With r2SCAN, we obtain for a recoiling As atom in InGaAs2 (CuAu-ordered zinc blende structure, bonded to 2 Ga and 2 In, 144-atom cell at 0 K, kicked along [-1 0.25 0.08], 41° from pointing at a bonded neighbour, on a line that passes 1.6 Å from the Ga atom 1.9 Å ahead, one trajectory after a recoil of 17.2 eV) (remark: not checked against measurements) a potential energy over the perfect crystal's (at the trajectory's highest frame) of 13.81 eV.